At the DD-PBE0 on HSE06 geometries level, Cr on Sn's site in rutile SnO2 [P42/mnm] (charge 0, spin 1, about D2h symmetry, nucleus: Sn with 6 O at 2.05 to 2.08 Å, 3.16 Å from the atom with the most spin, mean of 2 alike) (remark: the isotropic part lacks core polarization) shows an isotropic ¹¹⁹Sn hyperfine coupling constant A$_{iso}$ of -175 MHz and an axial component b of the tin-119 hyperfine tensor (A∥ = A$_{iso}$ + 2b) of -4.22 MHz.